Computed values

Ba2CaNAs (space group P4/mmm)
functional: PET-OMat-S (machine-learned potential)
VRH shear modulus G: 32.41 GPa
Young's modulus E in the Hill approximation: 78.02 GPa
elastic tensor component C11: 94.65 GPa
elastic tensor component C12: 13.22 GPa
elastic tensor component C13: 19.65 GPa
elastic tensor component C33: 101.5 GPa

orthorhombic ordered Cs0.75Na0.25S (space group Immm)
functional: DFT (PBEsol)
average electron effective mass: 0.51 m0

orthorhombic InCrFBrCl (space group Pmm2), spins ferromagnetic
functional: r2SCAN meta-GGA
cell length a: 3.959 Å
b-axis lattice constant: 5.332 Å
c-axis lattice parameter: 10.57 Å
theoretical density: 4.485 g cm⁻³
mean NN distance: 2.488 Å

orthorhombic tridymite (SiO2) (space group C222_1)
functional: PBEsol+D3
average electron effective mass: 0.64 m0
experiment: SiO2 (amorphous): electron mass 0.5 m_e (film, tunnelling effective mass, thermally grown thin oxide, Fowler-Nordheim tunnelling)

orthorhombic RuIrO4 (space group Cmmm), +1% uniaxial strain along [010]
functional: optB88-vdW
DOS within ~0.2 eV of E_F: 0.485 states/eV per atom
strain energy E_s: 1.404 meV/atom
σ (uniaxial, tension positive): 4.241 GPa

tetragonal LaNiAs2 (space group P4/nmm)
functional: HSE06 hybrid DFT
calculated electronic band gap: 0.00 eV

trigonal Fe5Pb (space group P-3m1), no spin
functional: DFT-LDA
remark: doubtful: it includes the strain energy of another functional's geometry
ΔE relative to the FM-initialized calculation: 243.6 meV per Fe atom

tetragonal HfFeAl5 (space group P4/mmm), -2.4% biaxial strain in the (110) plane
functional: r2SCAN meta-GGA
atomic volume: 15.3 Å³/atom

orthorhombic ZrNb3CrN5 (space group Imm2)
functional: r2SCAN meta-GGA
DOS within ~0.2 eV of E_F: 0.469 states/eV per atom
DOS spin polarization near E_F: 12.50 %
maximum local spin moment: 2.859 Bohr magnetons

Cs3NiO2 (space group P42/mnm)
functional: r2SCAN meta-GGA
formation energy: -1.11 eV/atom

orthorhombic ScRh4In3 (space group Pmmm), +1.5% uniaxial strain along [010]
functional: DFT (PBEsol)
atomic volume: 16.3 Å³/atom

rhombohedral LuGaB2O6 (space group R-3), +3% biaxial strain in the (0001) plane
functional: DFT (PBEsol)
average electron effective mass: 0.55 m0

rhombohedral MgCd4S3Te2 (space group R3m), +3% uniaxial strain along [0001]
functional: HSE06 hybrid DFT
avg. transverse strain ε_T: -0.858 %

hexagonal CaAuAs (space group P-6m2), -1.2% uniaxial strain along [1-100]
functional: DFT (PBEsol)
atomic volume: 22.2 Å³/atom

Hf2NbSe2Te4 (space group P3m1), +4.5% biaxial strain in the (0001) plane
functional: rev-vdW-DF2
DOS within ~0.2 eV of E_F: 0.452 states/eV per atom
strain energy E_s: 32.14 meV/atom
average of the two in-plane principal stresses (tension taken as positive): 3.989 GPa

tetragonal SrTiPb2O6 (space group P4mm)
functional: DFT (PBEsol)
remark: doubtful
hole eff. mass (directional harmonic avg.): 1.500 m0

monoclinic ScAg3As2O8 (space group C2/m), +2.4% biaxial strain in the (100) plane, other dimensions held
functional: MACE-MPA-0 (machine-learned potential)
strain energy E_s: 7.195 meV/atom
average of the two in-plane principal stresses (tension taken as positive): 3.170 GPa

tetragonal In4Bi3Sb (space group I4mm)
functional: DFT-LDA
atomic volume: 27.9 Å³/atom

rhombohedral Ag3In4 (space group R-3m)
functional: PET-OMAD-S (machine-learned potential)
remark: without LO-TO splitting
maximum zone-center phonon frequency (no LO-TO splitting): 163 cm⁻¹

tetragonal CdTiGa2 (space group P4/mmm)
functional: WC
DOS within ~0.2 eV of E_F: 0.349 states/eV per atom
Fermi velocity averaged over the Fermi surface: 6.091 10⁵ m/s
VRH shear modulus G: 55.57 GPa
Young's modulus E in the Hill approximation: 141.9 GPa
elastic tensor component C11: 171.3 GPa
elastic tensor component C12: 72.38 GPa

tetragonal SrNiMnGe2 (space group I-4m2), -1% biaxial strain in the (110) plane
functional: DFT (PBEsol)
cell length a: 4.130 Å
c-axis lattice parameter: 10.40 Å
theoretical density: 6.490 g cm⁻³
mean NN distance: 2.559 Å
minimum first-shell distance around Ge: 2.397 Å
maximum first-shell bond length around germanium: 2.397 Å

rhombohedral AuAg6 (space group R-3m), at 10 GPa
functional: OFR2
DOS within ~0.2 eV of E_F: 0.266 states/eV per atom

Ba3Sb2P (space group P-62m)
functional: TM
average electron effective mass: 0.17 m0

tetragonal Ti2Fe2RhNiAl2 (space group P-4m2)
functional: PET-OMat-S (machine-learned potential)
elastic tensor component C44: 104.5 GPa
ν_VRH: 0.284
isotropic aggregate V_P: 6.650 km/s
polycrystalline transverse sound velocity: 3.651 km/s
Debye temperature (elastic): 516.6 K